DFT results

P63/mcm Zr5Si3(10-10) on Pm-3m LaMg(110) by r2SCAN+rVV10 => ideal work of separation 2.47 J/m2, minimum atom–atom distance between film and substrate 2.75 Å, contact potential difference V_CPD 0.166 eV
P213 ZrOS(110) on F-43m ScAuSn(110) by r2SCAN+rVV10 => ideal work of separation 1.33 J/m2, minimum atom–atom distance between film and substrate 2.07 Å, interface dipole 0.0582 eV
Fm-3m Au(111) on Pm-3m Mg3NF3(100), fit 2 by r2SCAN+rVV10 (remark: this method failed a lab check: work of separation) => ideal work of separation 0.959 J/m2
Fm-3m Al(111) on Fd-3m LaMg2(111) by r2SCAN+rVV10 => ideal work of separation 1.98 J/m2, minimum atom–atom distance between film and substrate 2.81 Å, contact potential difference V_CPD 1.02 eV
orthorhombic K2S3(100)/cubic GeTe(110), fit 2 by r2SCAN+rVV10 => ideal work of separation 0.484 J/m2, minimum atom–atom distance between film and substrate 2.54 Å, interface dipole -0.956 eV
F-43m CuI(111)A on R-3 Zn2SiO4(21-31) by r2SCAN+rVV10 => ideal work of separation 0.611 J/m2, minimum atom–atom distance between film and substrate 1.92 Å, interface dipole -0.245 eV
orthorhombic Sr3P4(010)/orthorhombic GeSe(100) by r2SCAN+rVV10 => ideal work of separation 0.639 J/m2, minimum atom–atom distance between film and substrate 2.49 Å, interface dipole -1.29 eV
Fm-3m Al(100) on Pnma BiCuS2(001) by r2SCAN+rVV10 (remark: this method failed a lab check: work of separation) => ideal work of separation 0.968 J/m2
P63/mmc MoS2(0001) on F-43m AlAs(111)A, fit 2 by r2SCAN+rVV10 => ideal work of separation 0.356 J/m2, minimum atom–atom distance between film and substrate 3.19 Å, interface dipole -0.0367 eV
bilayer CaI2 by r2SCAN+rVV10 => W_sep 0.159 J/m2, shear stiffness 8.00 GPa/nm, spacing between the closest atomic planes of the two layers 3.45 Å
rutile IrO2(100)/fcc Cu(110) by r2SCAN+rVV10 => ideal work of separation 2.41 J/m2, minimum atom–atom distance between film and substrate 1.92 Å, contact potential difference V_CPD 1.56 eV
hexagonal BN(0001)/hexagonal MoSe2(0001), fit 2 by r2SCAN+rVV10 => ideal work of separation 0.353 J/m2, minimum atom–atom distance between film and substrate 3.47 Å, interface dipole -0.198 eV
monoclinic Ni3Sn4(20-1)/zircon-type HfSiO4(100) by r2SCAN+rVV10 (remark: this method failed a lab check: work of separation) => ideal work of separation 0.608 J/m2
hexagonal WN(0001)/rhombohedral Ti5Al2C3(0001) by r2SCAN+rVV10 => ideal work of separation 5.79 J/m2, minimum atom–atom distance between film and substrate 2.61 Å, contact potential difference V_CPD 0.434 eV
orthorhombic FeAl3Si2(001)/cubic KMnF3(100) by r2SCAN+rVV10 (remark: this method failed a lab check: work of separation) => ideal work of separation 1.49 J/m2
cubic BaMoO3(110)/hexagonal SrPd5(10-10) by r2SCAN+rVV10 => ideal work of separation 1.43 J/m2, minimum atom–atom distance between film and substrate 2.15 Å, contact potential difference V_CPD -1.90 eV